Calculated properties

PBE predicts that hcp Zn (P63/mmc) has a density of states within about 0.2 eV of the Fermi level of 0.200 states/eV per atom and a mean Fermi velocity of 13.72 10⁵ m/s.

LDA predicts that BaIn4 (I4/mmm, #139) has a density of states within about 0.2 eV of the Fermi level of 0.262 states/eV per atom.

PBEsol predicts that C15 Au2Na has a density of states within about 0.2 eV of the Fermi level of 0.228 states/eV per atom, a Drude plasma energy (mean over directions) of 5.628 eV and a resistivity times mean free path, ρλ (mean over directions) of 15.48 10⁻¹⁶ Ω m².

r2SCAN gives BMg2Ni3 (R-3m, #166) a density of states within about 0.2 eV of the Fermi level of 0.442 states/eV per atom, a shear modulus (Hill average) of 82.98 GPa, a Young's modulus (Hill average) of 210.6 GPa, an elastic constant C11 of 285.1 GPa, an elastic constant C12 of 89.48 GPa and an elastic constant C13 of 82.97 GPa.

PBEsol predicts that Ga2Ti (P6/mmm, #191) has a density of states within about 0.2 eV of the Fermi level of 0.891 states/eV per atom, a mean Fermi velocity of 2.662 10⁵ m/s, a spin polarisation near the Fermi level of 26.20 % and a largest spin moment on one atom of 0.273 μB.

r2SCAN gives Ag2Na (Fd-3m, #227) a density of states within about 0.2 eV of the Fermi level of 0.279 states/eV per atom, a Drude plasma energy (mean over directions) of 6.086 eV and a resistivity times mean free path, ρλ (mean over directions) of 13.85 10⁻¹⁶ Ω m².

r2SCAN predicts that nickeline (NiAs) (P63/mmc) (-1% biaxial strain in the (0001) plane) has a density of states within about 0.2 eV of the Fermi level of 0.476 states/eV per atom, an energy relative to the unstrained cell of 2.377 meV/atom and a mean in-plane stress, positive in tension of -2.737 GPa.

r2SCAN predicts that Ti2Ag (I4/mmm) (-1.5% biaxial strain in the (001) plane) has a density of states within about 0.2 eV of the Fermi level of 0.692 states/eV per atom, a mean Fermi velocity of 3.385 10⁵ m/s, a Drude plasma energy (mean over directions) of 4.062 eV, a Drude plasma energy (in the basal plane) of 3.831 eV, a Drude plasma energy (along c) of 4.488 eV and a resistivity times mean free path, ρλ (mean over directions) of 13.51 10⁻¹⁶ Ω m².

PBEsol predicts that GaLi2Pt (F-43m, #216) has a density of states within about 0.2 eV of the Fermi level of 0.335 states/eV per atom, a mean Fermi velocity of 8.752 10⁵ m/s, a shear modulus (Hill average) of 36.56 GPa, a Young's modulus (Hill average) of 96.94 GPa, an elastic constant C11 of 111.9 GPa and an elastic constant C12 of 83.13 GPa.

PBE+D3(BJ) predicts that Au5Cd (F-43m, #216) has a density of states within about 0.2 eV of the Fermi level of 0.249 states/eV per atom.

PBE+rVV10L gives Al2Ru3Ti (P-3m1, #164) a density of states within about 0.2 eV of the Fermi level of 0.597 states/eV per atom.

revPBE gives γ-CuTi-type AgTi a density of states within about 0.2 eV of the Fermi level of 0.454 states/eV per atom and a mean Fermi velocity of 4.016 10⁵ m/s.

PBE predicts that B2 ruthenium monoaluminide has a density of states within about 0.2 eV of the Fermi level of 0.791 states/eV per atom, a mean Fermi velocity of 5.567 10⁵ m/s, a Drude plasma energy (mean over directions) of 7.832 eV and a resistivity times mean free path, ρλ (mean over directions) of 5.574 10⁻¹⁶ Ω m².

PBEsol gives elemental potassium (K) (Im-3m, #229) (-1% axial strain in the [110] direction) a density of states within about 0.2 eV of the Fermi level of 0.741 states/eV per atom, a mean Fermi velocity of 8.332 10⁵ m/s, a Drude plasma energy (mean over directions) of 4.212 eV, a resistivity times mean free path, ρλ (mean over directions) of 21.93 10⁻¹⁶ Ω m², an energy relative to the unstrained cell of -1.107 meV/atom and a uniaxial stress, positive in tension of 0.092 GPa. When unstrained K (Im-3m) is measured, the plasma energy is 3.9 eV.

r2SCAN gives VZrC2 (P-6m2) a density of states within about 0.2 eV of the Fermi level of 0.354 states/eV per atom, a mean Fermi velocity of 4.151 10⁵ m/s, a shear modulus (Hill average) of 74.53 GPa, a Young's modulus (Hill average) of 199.0 GPa, an elastic constant C11 of 260.9 GPa and an elastic constant C12 of 215.4 GPa.

PW91 predicts that A15 trivanadium silicide has a density of states within about 0.2 eV of the Fermi level of 1.498 states/eV per atom.